With DD-PBE0 on HSE06 geometries, we obtain for Ba on Hf's site next to interstitial Cu in monoclinic HfO2 (P21/c) (charge +1, spin 1, about C1 symmetry, nucleus: Ba with 8 O at 2.38 to 3.25 Å, part of the defect, 3.16 Å from the atom with the most spin) (remark: the isotropic part lacks core polarization) an isotropic ¹³⁷Ba hyperfine coupling a of 44.1 MHz and an anisotropic ¹³⁷Ba hyperfine parameter b (A∥ = a + 2b) of 14.7 MHz.